DFT results

With DFT (PBEsol), we obtain for tetragonal PtMnO₄ (I4₁md, No. 109) a softest optical mode frequency at q = 0 (negative if unstable) of -91.01 1/cm.
With SevenNet-0 (machine-learned potential), we obtain for hexagonal ZnZr₄SiC₂ (P6̄m2, No. 187) (remark: without LO-TO splitting) a maximum zone-center phonon frequency (no LO-TO splitting) of 488 1/cm.